First-principles data

Compound, Case, Method, Si–C distance (center to ligand) [Å], Si–F distance (center to ligand) [Å], C-Si-F bond angle [deg], F-Si-F bond angle [deg]
gaseous SiEtF3, name: ethyltrifluorosilane, ωB97X-D3(BJ), 1.836, 1.586, 112, 107